DFT results

| Formula | Space group | Case | Method | Remark | Substitution energy [eV] |
|---|---|---|---|---|---|
| orthorhombic Ta5V5Ge6 | Amm2 | Sn at the Ge position (Sn_Ge) (site 2 of 4), 1 in 12 | DFT-PBEsol | - | 1.59 |
| Ta3CN2 | P-6m2 | O substituting for N (site 1 of 2), 1 in 16 | OFR2 | doubtful: it includes the strain energy of another functional's geometry | -1.36 |
| stannite-type Cu2HgSnSe4 | - | Au at the Cu position (Au_Cu), 1 in 8 | r2SCAN+rVV10 | - | 0.84 |
| tetragonal ZrS | P4/nmm | Au at the Zr position (Au_Zr), 1 in 16 | DFT (r2SCAN) | - | 2.43 |
| cubic MoCoGa | F-43m | Ir at the Co position (Ir_Co), 1 in 8 | r2SCAN+rVV10 | - | -0.29 |
| trigonal Cs2PuCl6 | P-3m1 | Se at the Cl position (Se_Cl), 1 in 18 | MACE-MPA-0 (machine-learned potential) | - | 2.48 |
| rhombohedral FrRb2Ag3As2 | R-3m | Si at the As position (Si_As), 1 in 8 | mBEEF | - | 2.35 |
| triclinic ordered In0.1Al0.9Sb | P1 | Ti at the Al position (Ti_Al) (site 9 of 9), 1 in 18 | rVV10 | doubtful: it includes the strain energy of another functional's geometry | 1.10 |